Calculated properties

TaHfCN (space group P3m1) by r2SCAN meta-GGA => calculated band gap 0.0 eV